DFT results

* Janus SnSeS in P3m1, at 600 K: r²SCAN+rVV10 ω at 50% κph accumulation 47 cm-1, ω at 90% κph accumulation 107 cm-1
* Na₄SiO₄ in P-1, at 600 K: DFT (r2SCAN) ω at 50% κph accumulation 72 cm-1, ω at 90% κph accumulation 239 cm-1